1. cubic SiC2N4 (Pn-3m, no. 224), under 1 GPa: DFT-r2SCAN computed band gap 4.8 eV
2. orthorhombic Zn2Cd3Se2Te3 (Imm2, no. 44), under biaxial strain of +1% in the (010) plane: HSE12+SOC computed band gap 1.4 eV
3. orthorhombic Ti2Ba3O7 (Fmm2, no. 42), uniaxial strain ∥ [010]: -2.25%, transverse dimensions constant: DFT-PBEsol static permittivity 57
4. tetragonal Hg2Cd2MgSe5 (I-4m2, no. 119), -3.6% uniaxial strain parallel to [110]: r²SCAN+rVV10+SOC computed band gap 0.3 eV
5. tetragonal Cd3BeSe4 (I-42m, no. 121): DFT-PBEsol mean electron mass 0.10 electron masses
6. trigonal SnHf2S6 (P-3m1, no. 164), under 0.5 GPa: HSE06+D3 change in volume -2.159 %
7. tetragonal Zn3BeTe4 (I-42m, no. 121): DFT-PBEsol volume 26 Å³ per atom
8. Sc9Hf2Zr (Immm), -0.75% uniaxial strain along [010]: SevenNet-0 (machine-learned potential) energy relative to the unstrained cell 0.196 meV/atom, uniaxial stress, positive in tension -0.361 GPa
9. tetragonal Au2Mg2Ba (I4/mmm, no. 139): AM05 density of states within about 0.2 eV of the Fermi level 0.482 states/eV per atom
10. Ni6TaSb (Cmmm), on the lattice of Ni6BiSb: DFT-HSE06 (remark: doubtful: it relaxed to a cell whose proportions differ from the given one's by over 8%) density of states within about 0.2 eV of the Fermi level 0.344 states/eV per atom
11. Ag4SnSb (P4/mmm): DFT-HSE06 energy of formation 0.1 eV per atom
12. orthorhombic HgCd3S4 (Cmmm, no. 65): DFT-PBEsol volume 20 Å³ per atom
13. tetragonal CrVMoNbC2 (P4mm, no. 99): HSEsol volume 11 Å³ per atom
14. tetragonal Ga2PtV (P4/mmm, no. 123): DFT-PBEsol elastic Debye temperature 291.4 K
15. tetragonal Zn2CdHgTe4 (P-4m2, no. 115): DFT-PBEsol (remark: without LO-TO splitting) top optical phonon 184 cm⁻¹
16. cubic AgMoFr2Cl6 (Fm-3m, no. 225), in the Fr2MoAgBr6 lattice: optPBE-vdW largest spin moment on one atom 2.486 μB
17. monoclinic CaSrI4 (P2/m, no. 10), under biaxial strain of -2% in the (100) plane: SevenNet-0+D3(BJ) (machine-learned potential) lowest optical phonon at the zone centre (negative if imaginary) 35.57 cm⁻¹
18. TiPt2Se5Te (Cm): HSE06+D3(BJ) energy of formation -0.6 eV per atom
19. SrCuGe (I41md): AM05 volume 22 Å³ per atom
20. cubic AlCu5 (F-43m, no. 216): DFT (LDA) volume 12 Å³ per atom
21. monoclinic NbBaSbO6 (Cm, no. 8): r²SCAN+D3(BJ) energy of formation -2.5 eV per atom
22. tetragonal PdTiHf (P4/nmm, no. 129), in the HfTiCu lattice: MACE-MPA-0 (machine-learned potential) lowest optical phonon at the zone centre (negative if imaginary) 70.94 cm⁻¹
23. monoclinic yttrium(III) selenide (C2/m, no. 12), under biaxial strain of -1.5% in the (001) plane: WC computed smallest direct gap 1.644 eV
24. rhombohedral Ga6NP4As (R3, no. 146): DFT-HSE06 volume 19 Å³ per atom